Computed values

CsCdBr3 (P63/mmc), interstitial Cd by r²SCAN+rVV10 with HSE06 band edges (remark: further charges may be stable) → unpaired electrons (charge +2) 0.00, unpaired electrons (charge +1) 1, unpaired electrons (charge 0) 0.00
double perovskite Ba₂InNbO₆, point defect V_Ba by r²SCAN with HSE06 band edges (remark: further charges may be stable) → emission width at 300 K (electron capture at charge -1) 0.65 eV
ScF3 (Pm-3m), Zn on Sc's site, in the growth that favours it most by r²SCAN with HSE06 band edges → formation energy with Fermi level in mid gap -0.39 eV
Rb4Mg3H10 (Cmce), Zn on Mg's site, site 4a at 0 0 0 by DFT-HSE06 → transition level above valence band (+2/0) 1.78 eV, transition level below conduction band (+2/0) 2.69 eV
Na₅Hf₂F₁₃ (C2/m), point defect Hᵢ, Δμ at the growth limit of lowest defect ΔHf by r²SCAN with HSE06 band edges → formation energy with Fermi level at valence band top (charge +1) -3.43 eV, formation energy with Fermi level at valence band top (charge 0) 3.29 eV, formation energy with Fermi level at valence band top (charge -1) 8.35 eV
Y₂SiSe (I4₁/amd), (001) slab, outermost layer Y₂SiSe, subsurface Y₂SiSe by DFT-r2SCAN → tensile surface stress averaged over directions 1.4 N/m
Ca₂Ge₇O₁₆ (P-4b2), point defect Hᵢ, Δμ at the growth limit of lowest defect ΔHf by r²SCAN with HSE06 band edges → formation energy with Fermi level at valence band top (charge +1) -2.36 eV, formation energy with Fermi level at valence band top (charge -1) 6.10 eV
CuGeAsTe (R3m), (10-11) slab, outermost layer a half-occupied layer of Cu, subsurface As by r²SCAN+rVV10 → work function 5.11 eV
antimonselite (Sb₂Se₃), point defect Er_Sb, Wyckoff 4c, x = 0.03, y = 0.25, z = 0.17, in the chemical potential limit that most favors the defect by r²SCAN+rVV10 with HSE06 band edges → formation energy with Fermi level in mid gap 0.35 eV
Ca₂ZrS₄ (Pbam), (010) slab, outermost layer Ca, subsurface S, from the bulk band edges by DFT-HSE06 → ionization potential 5.99 eV
Ba6Bi2Te3O18 (Immm), (011) surface, ending in Ba over O and 2 O, from the bulk band edges by DFT-HSE06 → electron affinity 1.12 eV
MgBeSe₂ (I-42d), point defect V_Be by r²SCAN with HSE06 band edges → emission width at 300 K (electron capture at charge -1) 0.39 eV
TiSn3O8 (Immm), interstitial H, in the growth that favours it most by r²SCAN with HSE06 band edges (remark: further charges may be stable) → formation energy with Fermi level at valence band top (charge +1) -1.99 eV, formation energy with Fermi level at valence band top (charge 0) 1.11 eV
3R-WS2 (R3m), W on S's site, site 3a at 0 0 0.42, in the growth that favours it most by r²SCAN+rVV10 with HSE06 band edges (remark: further charges may be stable) → formation energy with Fermi level at valence band top (charge +2) 4.91 eV, formation energy with Fermi level at valence band top (charge +1) 4.48 eV, formation energy with Fermi level at valence band top (charge 0) 5.05 eV, formation energy with Fermi level at valence band top (charge -1) 6.50 eV
YZnAl (P6₃/mmc), (10-12) slab, outermost layer ZnAl, subsurface 2 Y by DFT-r2SCAN → outer atoms move out from slab middle (Zn) -0.46 Å, outer atoms move out from slab middle (Al) -0.34 Å
Hf₂TeS₆ (C2/m), point defect V_Te by DFT-HSE06 → transition level above valence band (+2/0) 0.84 eV, transition level below conduction band (+2/0) 0.91 eV, transition level above valence band (0/-2) 0.97 eV, transition level below conduction band (0/-2) 0.79 eV, transition level above valence band (-2/-4) 1.36 eV, transition level below conduction band (-2/-4) 0.40 eV
Cu₂TiTe₃ (C2/m), point defect Mg_Cu, 4i site at (0.05, 0, 0.15) by r²SCAN with HSE06 band edges → unpaired electrons (charge +1) 0.00, unpaired electrons (charge 0) 1
Sr₂V₂O₇ (C2/m), point defect Ni_V by r²SCAN with HSE06 band edges → emission width at 300 K (electron capture at charge 0) 0.56 eV
Al₂.₅Co₁.₅C₃ (R-3m), configurationally random alloy by DFT-r2SCAN (remark: One of its two starts of the spins gave no result, and may have been far lower, so its energies are only upper limits) → formation energy 0.24 eV/atom
CsBiF6 (R-3), interstitial H, in the growth that favours it most by r²SCAN with HSE06 band edges → formation energy with Fermi level in mid gap 0.38 eV
Ba₂SiSe₄ (P2₁/m), substitutional vanadium on the Si site by r²SCAN+rVV10 with HSE06 band edges → unpaired electrons (charge +1) 0.00, unpaired electrons (charge 0) 1, unpaired electrons (charge -1) 2, unpaired electrons (charge -2) 3
SiS₂ (P2₁/c), point defect P_S, site multiplicity 4, Wyckoff letter e, coordinates 0.25 0.14 0.49 by r²SCAN+rVV10 with HSE06 band edges → zero phonon line (hole capture at charge -1) 2.24 eV, relaxation energy (hole capture at charge -1) 0.39 eV, mean phonon energy (hole capture at charge -1) 57 meV, lower bound on the Huang Rhys factor (hole capture at charge -1) 6.8, classical barrier to nonradiative capture (hole capture at charge -1) 2.18 eV, emission peak if radiative (hole capture at charge -1) 1.85 eV
BaSrMgSi₂O₇ (P2₁), point defect P_Si, 2a site at (0.44, 0.47, 0.6) by r²SCAN with HSE06 band edges → unpaired electrons (charge +1) 0.00, unpaired electrons (charge 0) 1, unpaired electrons (charge -1) 0.00
Sr₂CaMoO₆ (P2₁/c), point defect Li_Sr, Δμ at the growth limit of lowest defect ΔHf by r²SCAN with HSE06 band edges → formation energy with Fermi level at valence band top (charge +1) 1.25 eV, formation energy with Fermi level at valence band top (charge 0) 2.09 eV, formation energy with Fermi level at valence band top (charge -1) 3.38 eV
HgBeS₂ (Pna2₁), (010) slab, outermost layer S, subsurface HgBe, from the bulk band edges by DFT-r2SCAN → ionization potential 6.17 eV
Sr₃O₂(AsO₄) (Cmc2₁), (010) slab, outermost layer 2 O, subsurface O, As and 2 Sr and, on the other side, outermost layer 2 O, subsurface O, As and 3 Sr by DFT-r2SCAN → mean surface energy 0.83 J/m², mean tensile surface stress averaged over directions -0.5 N/m
Sr₂ZnS₃ (Pnma), point defect V_S, 4c lattice site at (0.37, 0.25, 0.57) in reduced coordinates by DD-RSH-CAM (remark: further charges may be stable) → transition level above valence band (+2/+1) 2.22 eV, transition level below conduction band (+2/+1) 1.85 eV, transition level above valence band (+1/0) 2.39 eV, transition level below conduction band (+1/0) 1.68 eV
RbZnBe₃F₉ (P-6c2), neutral point defect V_Rb, Rb-rich conditions by DFT-r2SCAN → unrelaxed formation energy 7.70 eV, change of net moment 1 μB
spinel ZnIn₂O₄ (Fd-3m), point defect Zn_In, Δμ at the growth limit of lowest defect ΔHf by r²SCAN with HSE06 band edges → formation energy with Fermi level at valence band top (charge 0) 1.58 eV, formation energy with Fermi level at valence band top (charge -1) 2.88 eV
Si2ON2 (Cmc21), C on Si's site, in the growth that favours it most by r²SCAN with HSE06 band edges → formation energy with Fermi level at valence band top (charge +2) 4.58 eV, formation energy with Fermi level at valence band top (charge +1) 3.97 eV, formation energy with Fermi level at valence band top (charge 0) 4.51 eV, formation energy with Fermi level at valence band top (charge -1) 9.85 eV, formation energy with Fermi level at valence band top (charge -2) 14.96 eV
zinc-blende Si₀.₅Ge₀.₅, (Oᵢ + V_Si) complex, ordered alloy phase by DFT-HSE06 (remark: v_Si–O_i(-2) can rearrange into a lower defect) → binding energy (positive if they attract) (Fermi level at the conduction band's bottom) 1.01 eV
Ag₃InGa₂Se₆ (I-4), (105) slab, outermost layer Se, subsurface Ga and Se, from the bulk band edges by DFT-HSE06 → electron affinity 4.76 eV